Calculated properties

bromellite (beryllium oxide), substitutional Cd on the Be site by HSE => shortest Cd–O separation, defect charge -2 2.17 Å, Cd displacement from the ideal lattice site, charge state -2 0.12 Å